DFT results

SC16 GaAs, biaxially strained by +2.4% in the (001) plane / GAM / elastic strain energy 7.727 meV per atom / average in-plane normal stress (+ tensile, − compressive) 2.359 GPa
tetragonal BaPbAl4S8 (space group P422), biaxially strained by +1.5% in the (100) plane / r2SCAN / elastic strain energy 2.998 meV per atom / average in-plane normal stress (+ tensile, − compressive) 1.334 GPa
triclinic C16H24Cl2N2O4 (space group P-1), biaxially strained by -1% in the (001) plane / PET-OMAD-S+D3(BJ) (machine-learned potential) / elastic strain energy 0.091 meV per atom / average in-plane normal stress (+ tensile, − compressive) -0.146 GPa
NiWSe4 (space group P2/c), -1.5% uniaxial strain along [100] / SevenNet-l3i5 (machine-learned potential) / elastic strain energy 0.780 meV per atom / tension-positive uniaxial stress -0.856 GPa